DFT results

Li substituting for Al (next to 6 Al and 8 Ru) in Ru2Al3 (space group I4/mmm) (1 in 15) was studied in PBEsol, where its substitution energy equals 2.19 eV. Within HSE06, a thin (100)-oriented layer of Ba6CaMg (t_film ≈ 10 Å, surface ∥ parent {110}_tet) is found to have a calculated band gap of 0.00 eV.